formula & system & theory & remark & stiffness matrix element C44 [GPa] & stiffness matrix element C55 [GPa] & stiffness matrix element C66 [GPa] \\
\hline
Hf$_{0.5}$Zr$_{0.5}$O$_{2}$ in space group Pca2₁ (No. 29) & coherently strained (001) film, -3% biaxial, disorder represented by one Hf$_{16}$Zr$_{16}$O$_{64}$ quasirandom cell, single ferroelectric domain, 1-axis long, 3-axis parallel to the fluorite-referenced polarization & r²SCAN+rVV10 & not checked against measurements & 99 & 113 & 163 \\
ZrO$_{2}$ in space group Pca2₁ (No. 29) & (111) thin film under -2% epitaxial strain, equal biaxial, single-domain, Cartesian 1 along the longest lattice vector, 3 along +P with fluorite as the zero of polarization & r2SCAN & not checked against measurements & 90 & 95 & 132 \\
Pca2₁ HfO$_{2}$ with 3.12% Sr on cation sites, compensated by vacancies on 1.56% of O sites & coherently strained (001) film, 0% biaxial, disorder represented by one Hf$_{31}$SrO$_{63}$ quasirandom cell, single ferroelectric domain, 1-axis long, 3-axis parallel to the fluorite-referenced polarization & r²SCAN+rVV10 & not checked against measurements & 95 & 91 & 127 \\
polar orthorhombic (Pca21) Hf0.5Zr0.5O2 with Sr on 3.12% of the cation sites and compensating vacancies on 1.56% of the O sites & (111) film at +2% biaxial strain, one quasi-random Zr16Hf15SrO63 cell, single domain, axis 1 the long one and 3 along the polarization as counted from fluorite & r²SCAN+rVV10 & not checked against measurements & 81 & 67 & 101 \\
polar orthorhombic (Pca21) ZrO2 with Y on 12.5% of the cation sites, Ge on 6.25% of the cation sites and compensating vacancies on 3.12% of the O sites & stress-free, one quasi-random Zr26Y4Ge2O62 cell, single domain, axis 1 the long one and 3 along the polarization as counted from fluorite & r²SCAN+rVV10 & not checked against measurements; the polar phase is strongly distorted & 58 & 60 & 87 \\
Y,Ce-codoped polar orthorhombic (Pca2_1) ZrO$_{2}$ with Y on 6.25% and Ce on 3.12% of the cation sites and compensating vacancies on 1.56% of the O sites & fully relaxed (zero stress), one Zr$_{29}$Y$_{2}$CeO$_{63}$ SQS realization, single ferroelectric domain, Voigt axes 1 ∥ long lattice vector and 3 ∥ P counted from fluorite & PBEsol & not checked against measurements & 73 & 71 & 101 \\
Pca2₁ HfO$_{2}$ with 12.5% Dy on cation sites, compensated by vacancies on 3.12% of O sites & fully relaxed (zero stress), one Hf$_{28}$Dy$_{4}$O$_{62}$ SQS realization, single ferroelectric domain, Voigt axes 1 ∥ long lattice vector and 3 ∥ P counted from fluorite & HSE06 & not checked against measurements & 80 & 59 & 103 \\
Al,Ti-codoped polar orthorhombic (Pca2_1) ZrO$_{2}$ with Al on 12.5% and Ti on 6.25% of the cation sites and compensating vacancies on 3.12% of the O sites & fully relaxed (zero stress), one Zr$_{26}$Al$_{4}$Ti$_{2}$O$_{62}$ SQS realization, single ferroelectric domain, Voigt axes 1 ∥ long lattice vector and 3 ∥ P counted from fluorite & HSE06 & not checked against measurements; the polar phase is strongly distorted & 70 & 9 & 73 \\
titanium-doped HfO$_{2}$ in the polar Pca2_1 phase, Ti on 6.25% of cation sites & coherently strained (111) film, -1% biaxial, disorder represented by one Hf$_{30}$Ti$_{2}$O$_{64}$ quasirandom cell, single ferroelectric domain, 1-axis long, 3-axis parallel to the fluorite-referenced polarization & LDA & not checked against measurements & 96 & 105 & 148 \\
Pca2₁ Hf$_{0.5}$Zr$_{0.5}$O$_{2}$ with 3.12% Be on cation sites, compensated by vacancies on 1.56% of O sites & coherently strained (111) film, 0% biaxial, disorder represented by one Zr$_{16}$Hf$_{15}$BeO$_{63}$ quasirandom cell, single ferroelectric domain, 1-axis long, 3-axis parallel to the fluorite-referenced polarization & r2SCAN & not checked against measurements & 85 & 76 & 112 \\
polar orthorhombic (Pca21) ZrO2 with Ce on 6.25% of the cation sites & (001) film at 0% biaxial strain, one quasi-random Zr30Ce2O64 cell, single domain, axis 1 the long one and 3 along the polarization as counted from fluorite & LDA & not checked against measurements & 84 & 87 & 123 \\
Pca2₁ ZrO$_{2}$ with 9.38% Ni on cation sites, compensated by vacancies on 4.69% of O sites & fully relaxed (zero stress), one Zr$_{29}$Ni$_{3}$O$_{61}$ SQS realization, single ferroelectric domain, Voigt axes 1 ∥ long lattice vector and 3 ∥ P counted from fluorite & r2SCAN & not checked against measurements & 57 & 59 & 75 \\